DFT results

crystal  symmetry  case  theory  result
lead(II) sulfide (PbS)  I4/mmm, tetragonal  -  TASK  median energy of the optical transitions 4.202 eV
In3Bi3Se7S  R3m  +0.75% biaxial strain in the (11-20) plane  r²SCAN  density of states within about 0.4 eV of the Fermi level 0.242 states/eV per atom
Ni5Cu7  P3m1, trigonal  +2.4% biaxial strain parallel to (0001), zero out-of-plane strain  GGA-PBEsol  mean distance to the nearest neighbour 2.496 Å; shortest distance from Ni to its first shell of neighbours 2.449 Å; longest distance from Ni to its first shell of neighbours 2.543 Å
HfTa2SiC4  P3m1, trigonal  -  PET-OMAD-S (machine-learned potential)  formation energy -0.03 eV per atom